Simulation summary

BEEF-vdW on rev-vdW-DF2 geometries gives an ordered monolayer of the alkyne C6H10 (R-C≡CH → RCC* + ½ H2, R = butyl) on bare (111)-oriented copper surface (3.64 molecules/nm², 1 per cell) (remark: not checked against measurements) a reaction energy per molecule relative to the uncoated surface and gas-phase molecules (negative = favorable) of -0.50 eV and a WF of the uncoated surface of 4.98 eV.

rev-vdW-DF2 predicts that an ordered monolayer of the phosphonic acid C12H27O3P (R-PO(OH)2 → RPO3H* + ½ H2, R = dodecyl) on bare (110)-oriented molybdenum surface (4.09 molecules/nm², 2 per cell) (remark: not checked against measurements) has a reaction energy per molecule relative to the uncoated surface and gas-phase molecules (negative = favorable) of -3.65 eV, an area-normalized reaction energy with respect to the uncoated substrate and the vapor (negative values favorable) of -14.9 eV/nm² and a WF of the uncoated surface of 4.83 eV.